CsGaO2 (Pbca) by DFT-r2SCAN => effective mass of electrons 0.36 m0
K2PbMnBr6 (R-3) by r2SCAN+U+rVV10 => effective mass of electrons 1.10 m0
RbLaHgTe3 (Cmcm) by r2SCAN+rVV10 => effective mass of electrons 0.26 m0
Mg2InVN4 (Pmn21) by DFT-r2SCAN => effective mass of electrons 3.40 m0